Simulation summary

Compound & Space group & Functional & Result \\
\hline
Ba3PuRe2N8 & P-3m1, #164 & r2SCAN meta-GGA & theoretical smallest valence-to-conduction band separation at the same k-point 0.96 eV; theoretical band gap with SOC 0.97 eV \\
BaYbAgS3 & C2/m & HSE06 hybrid DFT & theoretical smallest valence-to-conduction band separation at the same k-point 1.03 eV \\
TiAuAl & F-43m, #216 & HSE06 hybrid DFT & theoretical smallest valence-to-conduction band separation at the same k-point 1.24 eV; theoretical band gap with SOC 1.03 eV; theoretical SOC-corrected minimum direct gap 1.04 eV \\
hexagonal antiperovskite Ba3BiN & - & HSE06 hybrid DFT & theoretical smallest valence-to-conduction band separation at the same k-point 1.41 eV; theoretical band gap with SOC 0.99 eV; theoretical SOC-corrected minimum direct gap 0.99 eV \\
Ca2SnS3 & P-3m1, #164 & HSE06 hybrid DFT & theoretical smallest valence-to-conduction band separation at the same k-point 2.27 eV; theoretical band gap with SOC 2.23 eV; theoretical SOC-corrected minimum direct gap 2.23 eV \\
C10H12CoN2O8S2 & C2/c & HSE06 hybrid DFT & theoretical smallest valence-to-conduction band separation at the same k-point 4.14 eV \\
Sr2Ti3O8 & C2/m, #12 & GW (G0W0 from r2SCAN) & theoretical smallest valence-to-conduction band separation at the same k-point 5.13 eV; VBM quasiparticle weight Z 0.74; quasiparticle renormalization factor Z at the CBM 0.74; theoretical band gap with SOC 4.95 eV; theoretical SOC-corrected minimum direct gap 5.12 eV \\
NaCu2PaCl8 & P-1, #2 & HSE06 hybrid DFT & theoretical smallest valence-to-conduction band separation at the same k-point 1.93 eV; theoretical band gap with SOC 1.73 eV; theoretical SOC-corrected minimum direct gap 1.74 eV \\
Ac2UAs2N2 & C2/m & HSE06 hybrid DFT & theoretical smallest valence-to-conduction band separation at the same k-point 1.66 eV; theoretical band gap with SOC 1.30 eV; theoretical SOC-corrected minimum direct gap 1.50 eV \\
barium orthotellurate (Ba3TeO6) & R-3, #148 & HSE06 hybrid DFT & theoretical smallest valence-to-conduction band separation at the same k-point 5.48 eV; theoretical band gap with SOC 5.20 eV; theoretical SOC-corrected minimum direct gap 5.48 eV \\
C13H10ClNO & P-1, #2 & HSE06 hybrid DFT & theoretical smallest valence-to-conduction band separation at the same k-point 4.02 eV; theoretical band gap with SOC 4.00 eV \\
Cs4NaHf3H2F19 & P2_1/m, #11 & HSE06 hybrid DFT & theoretical smallest valence-to-conduction band separation at the same k-point 9.17 eV; theoretical band gap with SOC 9.16 eV; theoretical SOC-corrected minimum direct gap 9.16 eV \\
Ca3Ga3SbSi2O14 & P321, #150 & HSE06 hybrid DFT & theoretical smallest valence-to-conduction band separation at the same k-point 5.66 eV; theoretical band gap with SOC 5.51 eV; theoretical SOC-corrected minimum direct gap 5.65 eV \\
NiFeF4 & Pnc2, #30 & HSE06 hybrid DFT & theoretical smallest valence-to-conduction band separation at the same k-point 3.72 eV \\
Li7VAs4 & C2/c, #15 & r2SCAN meta-GGA & theoretical smallest valence-to-conduction band separation at the same k-point 1.26 eV \\
C26H24CuF2N4O8 & P-1, #2 & HSE06 hybrid DFT & theoretical smallest valence-to-conduction band separation at the same k-point 3.99 eV \\
Cs3Ce3PaSe8 & R-3m, #166 & HSE06 hybrid DFT & theoretical smallest valence-to-conduction band separation at the same k-point 1.95 eV \\
Ag2MnSnTe4 & Pmn2_1, #31 & r2SCAN+rVV10 & theoretical smallest valence-to-conduction band separation at the same k-point 0.51 eV; theoretical band gap with SOC 0.40 eV \\
Na3LiZnFeO6 & C2, #5 & HSE06 hybrid DFT & theoretical smallest valence-to-conduction band separation at the same k-point 1.24 eV \\
cobaltosic oxide (Co3O4) & Fd-3m, #227 & GW (G0W0 from r2SCAN) & theoretical smallest valence-to-conduction band separation at the same k-point 1.95 eV; theoretical band gap with SOC 1.92 eV; VBM quasiparticle weight Z 0.62; quasiparticle renormalization factor Z at the CBM 0.66 \\
Zn2(AsO4)(OH) & Pnnm & r2SCAN meta-GGA & theoretical smallest valence-to-conduction band separation at the same k-point 2.94 eV \\
KC4O2F2 & P2/c, #13 & HSE06 hybrid DFT & theoretical smallest valence-to-conduction band separation at the same k-point 5.29 eV; theoretical band gap with SOC 5.28 eV \\
Li2WSiN4 & I-4, #82 & HSE06 hybrid DFT & theoretical smallest valence-to-conduction band separation at the same k-point 3.89 eV; theoretical band gap with SOC 3.70 eV; theoretical SOC-corrected minimum direct gap 3.86 eV \\
BaVO2(PO4) & P2_1/c, #14 & HSE06 hybrid DFT & theoretical smallest valence-to-conduction band separation at the same k-point 4.19 eV; theoretical band gap with SOC 4.10 eV \\